Computed values

With DFT (PBE), we obtain for MgGeZn₂O₄ in P3m1 an electron effective mass m* of 0.31 m_e. Calculations on In₂Ga₂AlN₅ in R3m (+2% uniaxial strain along [11-20]) with DFT (LDA) yield an electron effective mass m* of 0.26 m_e. With DFT (PBE), we obtain for CaGa4O7 in C2/c (+2% biaxial strain in the (001) plane, other dimensions held) an electron effective mass m* of 0.35 m_e. Calculations on SrCaC2O6 in Pmc21 (+2.25% biaxial strain in the (001) plane) with DFT (LDA) yield an electron effective mass m* of 1.21 m_e.